Simulation summary

Compound & Space group & System & Functional & Remark & Result \\
\hline
trigonal Na2Tb3Mg2B4 & P-3m1, no. 164 & - & r²SCAN+rVV10 & - & volume 19.4 Å³ per atom \\
rhombohedral Li2Mo3Se4 & R-3, no. 148 & (11-20) surface & r2SCAN & - & surface energy σ 0.90 J/m^2 \\
SrBe4O5 & C2 & - & r2SCAN & - & density 3.51 g/cm^3; cohesive energy 6.08 eV atom⁻¹ \\
triclinic Sn8W8O33 & P1, no. 1 & - & r²SCAN+U & the crystal is unstable & energy cost of O2 loss 4.19 eV per molecule \\